Formula	Space group	Theory	Remark	Formation enthalpy [eV atom⁻¹]
TiZrSe2Te2	No. 164	r²SCAN	doubtful: it includes the strain energy of another functional's geometry	-1.20
MnAu6Ag2	C2/m	PBEsol	-	-0.05
Ga5Al3C6	No. 6	r²SCAN	-	0.16
Ni2Ru3Si5	No. 166	PBEsol	-	-0.46
Sn4Cd2La3	No. 12	HSE06	-	-0.68
CdPb4Se3Te2	No. 166	r²SCAN	-	-0.58
HgZn2Te3	Cc	LDA	doubtful: it includes the strain energy of another functional's geometry	-0.27
AgAu2La8	No. 12	PBEsol	-	-0.33
TaNb11	No. 65	HSE06	-	0.00
PbMg2F6	No. 162	PET-MAD-S 1.6 (machine-learned potential)	-	-3.41
CdZnAg2Pd4	No. 123	rMS-RPBEl	-	-0.25
In2PbSe2Te2	No. 119	WC	doubtful: it includes the strain energy of another functional's geometry	-0.22